Simulation summary

We ran HISS on Y3CuSe6 in P-1 (+2% uniaxial strain along [001]) and found that its E_strain is 2.167 meV atom⁻¹ and its uniaxial tensile stress (negative in compression) is 1.361 GPa.
When BiScPb₂O₆ in R3̄ (+1.5% uniaxial strain along [0001]) is calculated with SevenNet-l3i5+D3(BJ) (machine-learned potential), the E_strain is 1.301 meV atom⁻¹ and the uniaxial tensile stress (negative in compression) is 1.923 GPa.